Calculated properties

Formula & Space group & Method & Result \\
\hline
AgZn$_3$GaS$_5$ & C222$_1$, no. 20 & r²SCAN & D$_{calc}$ 4.37 g/cm³; E$_{compound}$ − E$_{competing}$ phases 19 meV atom⁻¹; E$_{coh}$ per atom 3.31 eV per atom \\
Nb$_3$Zn$_3$N & Fd-3m, no. 227 & HSE06 & calculated E$_g$ 0.00 eV \\